Computed values

A substitutional N impurity at the O site (10-fold site) in ordered Hf$_{0.5}$Zr$_{0.5}$O$_{2}$ in P-4m2 (12.5% N) was studied in WC, where its net spin magnetization integrated over the cell equals 1 μ_B and its highest spin magnetic moment among all atomic sites equals 0.540 μ_B.
Within revPBE, a neutral vacant Zn site (site 4 of 7) in ordered Mg$_{0.125}$Zn$_{0.875}$O in P3m1 (48-atom cell) (remark: doubtful: the moment doesn't fit the electron count, so bands are partly filled on this k-mesh) is found to have a net spin magnetization integrated over the cell of 1.751 μ_B and a highest spin magnetic moment among all atomic sites of 0.378 μ_B.
Within DFT-PBE, a neutral vacant Si site in GeSi$_{2}$O$_{6}$ in C2 (36-atom cell) is found to have a net spin magnetization integrated over the cell of 4 μ_B.
Within PBE+U, a substitutional vanadium impurity at the Sn site in ordered Sn$_{0.5}$Ge$_{0.5}$O$_{2}$ in P-42$_{1}$m (25% V) is found to have a net spin magnetization integrated over the cell of 1 μ_B and a highest spin magnetic moment among all atomic sites of 1.028 μ_B.
A neutral Si vacancy (site 2 of 8) in Si8Ge7Sn in Cm (48-atom cell) was studied in DFT-PBE (remark: doubtful), where its net spin magnetization integrated over the cell equals 0.219 μ_B and its highest spin magnetic moment among all atomic sites equals 0.034 μ_B.
Within r²SCAN+rVV10, a substitutional As impurity at the Te site (site 1 of 3) in ordered WSe$_{0.5}$Te$_{1.5}$ in P3m1 (8.33% As) (remark: doubtful: the moment doesn't fit the electron count, so bands are partly filled on this k-mesh) is found to have a net spin magnetization integrated over the cell of 0.874 μ_B and a highest spin magnetic moment among all atomic sites of 0.136 μ_B.
A neutral N vacancy (site 3 of 8) in Sn2Si3GeN8 in Pm (28-atom cell) was studied in DFT-r2SCAN (remark: doubtful), where its net spin magnetization integrated over the cell equals 0.500 μ_B and its highest spin magnetic moment among all atomic sites equals 0.058 μ_B.
Within DFT-PBE, a substitutional Te impurity at the Br site in PbFCl-type BaFBr (25% Te) is found to have a net spin magnetization integrated over the cell of 1 μ_B and a highest spin magnetic moment among all atomic sites of 0.576 μ_B.
Within DFT-PBE, a substitutional C impurity at the N site (next to 3 Al and 1 Sc) in Al$_{4}$ScYN$_{6}$ in Cm (1 in 18) is found to have a net spin magnetization integrated over the cell of 0.998 μ_B and a highest spin magnetic moment among all atomic sites of 0.320 μ_B.
Within DFT-r2SCAN, a neutral Zr vacancy in Li2ZrTeO6 in R3 (40-atom cell) is found to have a net spin magnetization integrated over the cell of 4 μ_B and a highest spin magnetic moment among all atomic sites of 0.682 μ_B.
A substitutional In impurity at the Sn site in SnSi$_{5}$Ge$_{6}$ in P3m1 (1 in 4) was studied in DFT-PBEsol (remark: doubtful: the moment doesn't fit the electron count, so bands are partly filled on this k-mesh), where its net spin magnetization integrated over the cell equals 0.553 μ_B and its highest spin magnetic moment among all atomic sites equals 0.040 μ_B.
A substitutional As impurity at the O site in Si$_{2}$N$_{2}$O in Cmc2$_{1}$ (1 in 6) was studied in DFT-PBEsol, where its net spin magnetization integrated over the cell equals 1 μ_B and its highest spin magnetic moment among all atomic sites equals 0.366 μ_B.
A neutral vacant Ag site in scheelite-type ReAgO$_{4}$ (24-atom cell) was studied in DFT-PBEsol, where its net spin magnetization integrated over the cell equals 0.999 μ_B and its highest spin magnetic moment among all atomic sites equals 0.203 μ_B.
Cu substituting for Cd in CdZn2S3 in P3m1 (1 in 4) was studied in PBEsol+D3 (remark: doubtful: the moment doesn't fit the electron count, so bands are partly filled on this k-mesh), where its net spin magnetization integrated over the cell equals 0.567 μ_B and its highest spin magnetic moment among all atomic sites equals 0.190 μ_B.
A substitutional Ge impurity at the Al site (site 2 of 2) in Al$_{2}$GaScO$_{6}$ in R3 (1 in 8) was studied in AM05, where its net spin magnetization integrated over the cell equals 0.929 μ_B and its highest spin magnetic moment among all atomic sites equals 0.189 μ_B.
Within DFT-PBE, Ge substituting for N (site 1 of 2) in Sc2InN3 in Immm (1 in 15) (remark: doubtful: the moment doesn't fit the electron count, so bands are partly filled on this k-mesh) is found to have a net spin magnetization integrated over the cell of 0.784 μ_B and a highest spin magnetic moment among all atomic sites of 0.153 μ_B.